Task: estimate the optB88-vdW//r²SCAN+rVV10 result for the reaction O-H* + RuO4 → O-RuO3(OH)* at a full inhibitor layer of methanesulfonic acid (bound by MeSO3H + OH* → CH3SO3* + H2O; 3.4 per nm²) on amorphous SiO2 with 4.1 OH per nm² (1.45 nm² cell) (remark: not checked against measurements; one patch of a glass that a learned potential made; the slab has a lower form).
Answer: ΔE_TS (vs. separated reactants) 1.36 eV, activation barrier relative to the adsorbed state 1.95 eV, shift of the transition-state energy by the inhibitor, inhibited less uninhibited surface, each at its best site 0.83 eV and energy of the adsorbed products relative to the separated reactants 1.29 eV

Q: What does HSE06-D3(BJ)//r²SCAN+rVV10 give for the reaction O-[C3H9Si]* + MoF6 → O-MoF5* + [C3H9Si]F at a full inhibitor layer of (dimethylamino)trimethylsilane (bound by SiMe3(NMe2) + H* → SiC3H9* + C2H7N; 2.7 per nm²), less one molecule per cell, on amorphous Al₂O₃ surface bearing 7.2 OH groups per nm² (1.11 nm² supercell) (remark: not checked against measurements; an unconfirmed saddle; one patch of a glass that a learned potential made; the slab has a lower form)?
A: The ΔE_TS (vs. separated reactants) is 0.31 eV and the activation barrier relative to the adsorbed state is 1.23 eV.

Q: What does rev-vdW-DF2//r²SCAN+rVV10 give for the reaction Ru(chd)(CO)3 → C9H7O3Ru* + H* (by C-H scission; Ru(chd)(CO)3 = tricarbonyl(1,3-cyclohexadiene)ruthenium) at a full inhibitor layer of bis(dimethylamino)dimethylsilane (bound by SiMe2(NMe2)2 → SiC6H17N2* + ½ H2; 1.9 per nm²) on pristine Ru(0001) (1.57 nm² supercell) (remark: not checked against measurements; an unconfirmed saddle; the inhibitors move aside, over an unknown barrier)?
A: The ΔE_TS (vs. separated reactants) is 0.65 eV, the activation barrier relative to the adsorbed state is 1.13 eV and the shift of the transition-state energy by the inhibitor, inhibited less uninhibited surface, each at its best site is 3.05 eV.

Q: What does r²SCAN+rVV10 give for the reaction [C2H3O2]* + MoCl5 → Cl* + [C2H3O2]MoCl4 at a full inhibitor layer of acetic acid (bound by AcOH + NH2* → C2H3O2* + NH3; 4.3 per nm²), less one molecule per cell, on a-Si₃N₄ with an areal density of 4.3 per nm² for NH₂ and 4.3 per nm² for NH (1.16 nm² supercell) (remark: not checked against measurements; its edge-sharing tetrahedra may be unusually reactive; one patch of a glass that a learned potential made; the slab has a lower form)?
A: The ΔE_TS (vs. separated reactants) is 1.01 eV, the activation barrier relative to the adsorbed state is 2.32 eV and the energy of the separated products relative to the separated reactants is -0.12 eV.

Task: estimate the rev-vdW-DF2//r²SCAN+rVV10 result for the reaction [C5H7O2]* + Mo(CO)6 → [C5H7O2]Mo(CO)5* + CO at a full inhibitor layer of acetylacetone (enol) (bound by Hacac → C5H7O2* + ½ H2; 2.7 per nm²) on pristine W(110) (1.48 nm² supercell) (remark: not checked against measurements).
Answer: ΔE_TS (vs. separated reactants) 1.76 eV, activation barrier relative to the adsorbed state 2.08 eV, energy of the adsorbed products relative to the separated reactants 1.18 eV and energy of the separated products relative to the separated reactants 1.18 eV

Task: estimate the rev-vdW-DF2//r²SCAN+rVV10 result for the reaction MoCl5 → MoCl4* + Cl* at a full inhibitor layer of (dimethylamino)trimethylsilane (bound by SiMe3(NMe2) + H* → SiC3H9* + C2H7N; 3.4 per nm²), less one molecule per cell, on amorphous TiO2 with 4.1 OH per nm² (1.46 nm² cell) (remark: not checked against measurements; from a constrained structure, not a true saddle; one patch of a glass that a learned potential made).
Answer: ΔE_TS (vs. separated reactants) -0.56 eV, activation barrier relative to the adsorbed state 0.18 eV and shift of the transition-state energy by the inhibitor, inhibited less uninhibited surface, each at its best site 0.54 eV

Task: estimate the PBE0-D3(BJ) on r²SCAN+rVV10 geometries result for the reaction Al-O + H2O → Al-OH + H-O of one molecule with one Al-O bond in a-Al₂SiO₅ (one site selected for a low-lying transition state and product, d(Al–O) = 1.7 Å, ∠Al–O–Al = 126°, attacked Al with 4 O neighbors, leaving O with 2 Al) (remark: barely checked against measurements; a learned potential made the glass; other bonds change too; probably about 0.2 eV too low, to judge by coupled cluster on molecules; the search is unsure in glasses with a metal; the attacked bond doesn't fully break).
Answer: E(TS) − E(free molecule) − E(empty glass) -1.03 eV

Q: What does optB88-vdW//r²SCAN+rVV10 give for the reaction MoO2Cl2 → MoO2Cl2* (between the inhibitors) at a full inhibitor layer of benzotriazole (bound by benzotriazole → C6H4N3* + ½ H2; 5.0 per nm²), less one molecule per cell, on pristine (100) surface of TiN (1.78 nm² supercell) (remark: not checked against measurements; the top may be a constrained point on the way into the layer)?
A: The ΔE_TS (vs. separated reactants) is 0.58 eV.